DFT results

Within scalar-relativistic CCSD(T), an isolated pair of neutral Pd and Ta atoms (lowest electronic state found, relative to the separate atoms) (remark: not checked against measurements; lacks spin-orbit coupling, which matters here) is found to have an interaction energy (1.1 Å apart) of 139.9 eV, an interaction energy (1.2 Å apart) of 85.70 eV, an interaction energy (1.3 Å apart) of 51.90 eV, an interaction energy (1.4 Å apart) of 30.75 eV, an interaction energy (1.5 Å apart) of 17.39 eV and an interaction energy (1.6 Å apart) of 9.176 eV.
gaseous SiH2Et2⁺ (doublet, cation of: diethylsilane) was studied in ωB97X-D3(BJ), where its Si-H distance (center to ligand) equals 1.476 Å, its shortest Si-C distance (center to ligand) equals 1.841 Å, its longest Si-C distance (center to ligand) equals 2.160 Å, its C-Si-C angle equals 103 degrees, its smallest C-Si-H angle equals 98 degrees and its largest C-Si-H angle equals 118 degrees.